compound & symmetry & system & method & remark & result \\
\hline
MoOCp adsorbed on Mo(110) & - & - & RPBE//rev-vdW-DF2 & the same calculation in rev-vdW-DF2 missed its lab check & formation energy w.r.t. Mo(s) + CH$_{4}$(g) + H$_{2}$O(g) + H$_{2}$(g) 5.09 eV \\
bare C54-TiSi2(001) & - & MoO2Cl2 adsorbed on a full inhibitor layer of acetylacetone (enol) (bound by Hacac → C5H7O2* + H*; 2.6 per nm²), 1.57 nm² cell & r²SCAN+rVV10 & not checked against measurements; the adsorbed precursor is ionized, so this holds only at about one per cell; the slab has a lower form & molecular ΔE$_{ads}$ (negative for binding) -0.95 eV \\
ferroelectric orthorhombic (Pca2_1) HfO$_{2}$(111) sandwiched between short-circuited Al(111) electrodes & - & single-domain slab with 6 cation planes, fcc aluminum strained to fit it, atomically abrupt interfaces, polarization measured from the cubic fluorite structure & LDA on r²SCAN+rVV10 geometries & the same calculation in HSE06 missed its lab check & Schottky barrier for electrons Φ$_{Bn}$ (P away from the contact) 0.96 eV; electron Schottky barrier height with polarization pointing toward the interface 1.13 eV; p-type Schottky barrier with polarisation pointing away from the interface 3.33 eV; φ$_{Bp}$ at the interface where P points from the film into the electrode 3.16 eV \\
amorphous InGaZnO4 & - & O atom (bonded to 1 In and 2 Ga; 2.37 Å from the defect) at an O vacancy holding two H (charge +2; as one H on metal and a hydroxyl; the missing O was bonded to 2 In and 1 Ga; nearest metals Ga at 1.8 Å, In at 2.1 Å, In at 3.0 Å, Ga at 3.7 Å and Ga at 3.7 Å) & r2SCAN & such values missed their lab check; a learned potential made the glass & ¹⁷O QCC (C_Q) 5.71 MHz; asymmetry parameter of the nuclear quadrupole interaction 0.14 \\
a-SiO$_{2}$ with a surface OH coverage of 4.1 per nm² & - & reaction [C7H17NO2Si]H* + MoCl5 → [C7H17NO2Si]MoCl4* + HCl at a full inhibitor layer of (3-aminopropyl)triethoxysilane (bound by APTES + H* → SiC7H18NO2* + C2H6O; 1.4 per nm²), surface cell area 1.45 nm² & HSE06-D3(BJ)//r²SCAN+rVV10 & not checked against measurements; an unconfirmed saddle; one patch of a glass that a learned potential made; the slab has a lower form & E$_{TS}$ − E(separated reactants) -0.23 eV; transition-state energy relative to the adsorbed state 0.58 eV \\
bare (110) face of tungsten & - & reaction TaCl5 → TaCl4* + Cl* at a full inhibitor layer of butanethiol (bound by BuSH → C4H9* + S* + ½ H2; 2.7 per nm²), surface cell area 1.48 nm², p = 10 Pa & transition-state theory on r²SCAN+rVV10 & not checked against measurements; from a constrained structure, not a true saddle; other bonds change too; the inhibitors move aside, over an unknown barrier; the product can fall back, so it assumes a further step that takes 1 s; the top may be a constrained point on the way into the layer; with estimated vibrations & log₁₀ of the net reaction rate per surface site (s⁻¹) at 250 °C, side reactions ignored -3.8; log₁₀ of the net reaction rate per surface site (s⁻¹) at 400 °C, side reactions ignored -6.1; log₁₀ of the net reaction rate per surface site (s⁻¹) at 550 °C, side reactions ignored -7.5 \\
the aqueous cleavage of the W-O bond of WO2(OH)-OWO2OH (a cluster model of WO3) by OH⁻ & - & 4 further explicit waters, etchant at 1 mol/L, hydrolysis & PBE0-D3(BJ)/SMD//B3LYP-D4 & this method missed its lab check; the metal has fewer neighbors than in many solids, so may react far more easily than its film; the metal may hold too few waters; ωB97M-V's barriers on metals are below measured ones; forms with a further bridge, which can be much lower, were left out & Gibbs free energy of activation ΔG‡ at 25 °C for the greatest climb from the reactants or any previously reached minimum 33.8 kJ/mol; log₁₀(k$_{TST}$/s⁻¹) per bond (25 °C, [etchant] = 1 M) 6.9 \\
a-Al$_{2}$O$_{3}$ with a surface OH coverage of 7.2 per nm² & - & Mo(CO)6 adsorbed on a full inhibitor layer of butylamine (bound by BuNH2 + OH* → C4H10N* + H2O; 3.6 per nm²), surface cell area 1.11 nm², p = 10 Pa & transition-state theory on r²SCAN+rVV10 & not checked against measurements; one patch of a glass that a learned potential made; the slab has a lower form; with estimated vibrations & log10 θ$_{eq}$ of the intact molecule at 250 °C, neglecting reactions -8.1 \\
Mg at the coincidence interface of Cu(111) with Ta-terminated trigonal Ta2N(0001) & - & one solute atom per 0.72 nm², matched at 13:9 surface cells, rotated by 13.9°, Ta2N strained by -1.2% and -1.2% & RPBE & the same calculation in r2SCAN missed its lab check; an idealized interface, with no sites tried inside the Ta2N; the conductor would break within itself first & Rice-Wang embrittlement energy per solute atom, signed negative for embrittlers and positive for cohesion enhancers, solute ending up on the Cu fracture surface -0.16 eV \\
amorphous Si$_{3}$N$_{4}$ with 4.3×10¹⁴ cm⁻² NH$_{2}$ and 4.3×10¹⁴ cm⁻² NH & - & reaction [C2H3O2]* + Ru(tmm)(CO)3 → [C2H3O2]Ru(tmm)(CO)2* + CO (Ru(tmm)(CO)3 = tricarbonyl(trimethylenemethane)ruthenium) at a full inhibitor layer of acetic acid (bound by AcOH + NH2* → C2H3O2* + NH3; 4.3 per nm²), less one molecule per cell,, surface cell area 1.16 nm², p = 10 Pa & transition-state theory on r²SCAN+rVV10 & not checked against measurements; an unconfirmed saddle; its edge-sharing tetrahedra may be unusually reactive; one patch of a glass that a learned potential made; the slab has a lower form; with estimated vibrations & log₁₀ of the Arrhenius prefactor for the surface reaction starting from the adsorbed state, in s⁻¹, at 250 °C 13.5; base-10 logarithm of the unimolecular rate constant from the adsorbed state in s⁻¹ at 250 °C -3.3 \\
Si$_{4}$O$_{5}$N$_{2}$ (amorphous) & - & one NH3 molecule, at the bottleneck in one periodic cell, closest contact 1.96 Å between H of the gas and O of the glass, opening centred 2.31 Å from the nearest atom of the undisturbed structure & transition-state theory on r²SCAN+rVV10 & not checked against measurements; a learned potential made the glass; may hold only below about 10^-3 Pa; one of the path's saddles is unconfirmed, so the barrier may be too low; uncertain by an order of magnitude or more; a real film may be far more permeable & log10 of that cell's dilute-gas permeability in mol/(m s Pa) at 25 °C -21.5 \\
an extra H atom in amorphous Ni50Zr50 & - & mean over cells, without zero-point energy & RPBE on rescaled r²SCAN geometries & the same calculation in r2SCAN missed its lab check on diffusion barriers; for H in metallic glasses such barriers are mostly above the measured ones; a learned potential made the glass & per-atom permeation barrier relative to gaseous H$_{2}$ 0.00 eV \\
m-zirconium(IV) oxide & - & phosphorus replacing oxygen, Wyckoff position 4e, coordinated by 3 Zr and 1 O at an average distance of 2.21 Å & G0W0 from r²SCAN + r²SCAN relaxation energies & the host's gap may be too narrow; not converged with the cell's size; not checked against measurements & E(3+/+) - E$_{VBM}$ 2.98 eV; E(+/-) - E$_{VBM}$ 3.48 eV \\
alpha-germanium & - & lithium at an interstitial site, at the global minimum of its migration energy profile & r2SCAN & this method missed its lab check & one third of the trace of the isotropic elastic dipole tensor, Tr(P)/3, in the +1 charge state with the Fermi energy at the valence-band edge (positive if the defect expands the lattice) 4.1 eV \\
model 2 of the a-SiO$_{2}$/a-InGaZnO$_{4}$ interface with a nearby O vacancy and added N & - & 0.5 Å into the a-SiO$_{2}$ from interface 2 & r2SCAN & one site in one model; includes a wider rearrangement of the stack; not checked against measurements & energy gain on capture of a free N atom (positive if bound) without change of the charge state +2 3.23 eV; energy gain on capture of a free N atom (positive if bound) without change of the charge state 0 5.20 eV; dissociation energy for release of a free N atom, E$_{F}$ = E$_{VBM}$ of a-InGaZnO$_{4}$ 3.78 eV; energy required to remove the N atom to a free atom, with the Fermi level at midgap of amorphous InGaZnO$_{4}$ 3.23 eV; nitrogen binding energy (positive when bound, relative to the free atom) for E$_{F}$ at the bottom of the conduction band of amorphous InGaZnO$_{4}$ 4.72 eV \\
free-standing (001) slab of monoclinic (P21/c) Hf$_{0.5}$Zr$_{0.5}$O$_{2}$ with 6 cation layers & - & 2×1 slab model, Hf and Zr on alternating atomic planes, nothing adsorbed & PBEsol on r²SCAN+rVV10 geometries & not checked against measurements & surface energy per unit area (mean of both faces) 1.60 J/m²; energy above the bulk monoclinic (P21/c) polymorph 443.5 meV per cation; parent-crystal ΔE vs. bulk monoclinic (P21/c) 0.1 meV per cation; absolute vacuum-level difference between the two surfaces 0.42 eV \\
Ta2C & P-3m1 & Ru on Ta's site & r2SCAN & not checked against measurements & Ru impurity formation energy, referenced to bulk Ru and bulk Ta 1.86 eV \\
reaction SiN(CH3)2* + H* → HN(CH3)2* + Si* on Si-terminated hexagonal MoSi2(10-11) & - & - & r²SCAN+rVV10//rev-vdW-DF2 & not checked against measurements & reaction energy at infinite separation of the adsorbed species 0.31 eV \\
aqueous-phase process Si(OH)$_{3}$(CH$_{3}$) + H$_{3}$PO$_{4}$ → CH$_{4}$ + Si(OH)$_{3}$(OP(O)(OH)$_{2}$) & - & undissociated species, c = 1 mol/L, pure H2O as implicit solvent only & ωB97M-V/C-PCM//B3LYP-D4 & checked against only a few measurements & ΔG of reaction (25 °C) -102.0 kJ/mol \\
gaseous 1,3-C4F6⁺ & - & doublet, cation of: hexafluoro-1,3-butadiene & ωB97X-D3(BJ) & - & minimum bond length d$_{min}$(C–F) 1.272 angstrom; longest C-F bond 1.313 angstrom; shortest carbon–carbon bond length 1.394 angstrom; longest C–C bond distance 1.405 angstrom \\
P21/c HfO$_{2}$ co-doped with 12.5% Al and 6.25% Ce on the cation sublattice, charge-compensated by vacancies on 3.12% of O sites & - & zero external stress, random alloy modelled by one Hf$_{26}$Al$_{4}$Ce$_{2}$O$_{62}$ SQS & HSE06 & not checked against measurements & theoretical bandgap energy (counting any defect levels) 3.75 eV \\
Cu$_{2}$O(100) with 5.6 bridging OH per 100 Å² (model for the native oxide on copper) & - & reaction RuCp2 → C10H9Ru* + H* (by C-H scission, and then H2O leaves to the gas, taking the surface's OH with it; RuCp2 = bis(cyclopentadienyl)ruthenium), surface cell area 1.43 nm², p = 10 Pa & transition-state theory on optB88-vdW//r²SCAN+rVV10 & r2SCAN+rVV10 missed its lab check on sticking probabilities; a lower path may exist; an upper limit & log₁₀ of the net reaction rate per surface site (s⁻¹) at 150 °C, side reactions ignored -7.3; log₁₀ of the net reaction rate per surface site (s⁻¹) at 250 °C, side reactions ignored -5.9; log₁₀ of the net reaction rate per surface site (s⁻¹) at 350 °C, side reactions ignored -4.9; log₁₀ of the net reaction rate per surface site (s⁻¹) at 450 °C, side reactions ignored -4.1 \\
a-GaZnO (Ga:Zn = 1:1) & - & Ga atom (neighbours O at 1.80, 1.82 and 1.84 Å; nearest metal Zn at 2.77 Å; 1.89 Å from the defect) with the most spin in its sphere at an O vacancy (charge +1; the missing O was bonded to 2 Ga and 2 Zn; nearest metals Ga at 1.9 Å, Zn at 1.9 Å, Zn at 2.5 Å, Zn at 3.0 Å and Ga at 3.1 Å) & LAK on r²SCAN geometries & not checked against measurements; a learned potential made the glass; the isotropic part lacks core polarization; this form is never the stable one in HSE06 & isotropic hyperfine parameter for ⁶⁹Ga 945 MHz; principal ⁶⁹Ga hyperfine coupling constant of smallest magnitude 894 MHz; ⁶⁹Ga hyperfine principal value (intermediate in magnitude) 896 MHz; principal value of A(⁶⁹Ga) with the largest magnitude 1046 MHz \\
one Zr atom on free-standing monolayer 1H-TaS2 with one S vacancy in the upper face & - & where it lands from above, in a periodic sheet of 47 atoms & rev-vdW-DF2 & - & Φ (atom side) 5.27 eV \\
gas-phase reaction ReO3(OiPr) → ReO3(OH) + propene & - & - & ωB97M(2)//PBE0-D3(BJ) & not checked against measurements & reaction enthalpy change, ΔH$_{rxn}$ (298 K) 88.0 kJ/mol \\
3C-carborundum & No. 216 & bismuth replacing silicon & r²SCAN with HSE06 band edges + a hydrogenic model with r²SCAN's band mass & spin-orbit coupling matters here, and is left out; this method missed its lab check & E(+/0) - E$_{VBM}$ 2.19 eV; donor ionization energy (+/0) 0.04 eV \\
near-interface Si vacancy in Si$_{3}$N$_{4}$/Si(001) & - & site bonded to 2 N + 2 Si, 1.1 Å into Si from interface 2 & HSE06 & one site in one model; includes a wider rearrangement of the stack; this method missed its lab check & vertical charge transition level above the Si VBM (charge -1 → -2) 1.21 eV; Franck-Condon relaxation energy in charge state -2 after the vertical transition from -1 0.34 eV; vertical charge transition level above the Si VBM (charge -2 → -1) 0.58 eV; Franck-Condon relaxation energy in charge state -1 after the vertical transition from -2 0.29 eV; ΔQ between the relaxed geometries of charge states -1 and -2 2.3 amu^½ Å \\
F⁻ formation from gaseous SiF$_{3}$(NH$_{3}$) by electron-induced ion-pair dissociation, leaving SiF$_{2}$(NH$_{3}$)⁺ & - & - & B2GP-PLYP-D3(BJ)//ωB97X-D3(BJ) & not checked against measurements & reaction threshold energy from thermochemistry at 0 K 8.83 eV \\
gaseous Si2F6⁻ & - & doublet, anion of: hexafluorodisilane & ωB97X-D3(BJ) & - & zero-point energy E$_{ZP}$ 0.470 eV; harmonic frequency of the softest vibrational mode 33 1/cm; highest normal-mode frequency (harmonic) 840 1/cm \\
dipalladium silicide (Pd$_{2}$Si) & No. 189 & palladium-on-silicon antisite defect, mult. 1, site sym. -62m & r²SCAN + dilute-defect thermodynamics & not checked against measurements; the crystal distorts easily, so it may depend on the cell & effective formation energy at 300 °C in the stoichiometric crystal 3.55 eV; effective formation energy at 300 °C with 0.2 at.% excess Pd 1.99 eV; effective formation energy at 300 °C with 0.2 at.% excess Si 4.48 eV \\
O$_{2}$ adsorbed on Ru(0001) with a precoverage of 5.9 C$_{2}$H$_{5}$ nm⁻² & - & supercell area of 1.02 nm² & rev-vdW-DF2 & an adsorbed state may be short-lived & Bader net charge Q$_{ads}$ -0.99 e; adsorption-induced work function shift Δφ 0.46 eV; highest harmonic wavenumber of the adsorbate 578 1/cm \\
wurtzite cadmium monosulfide & - & silicon replacing sulfur & DD-RSH-CAM & a further charge may be stable; a charge may not be stable & minimum stable charge state -2 e \\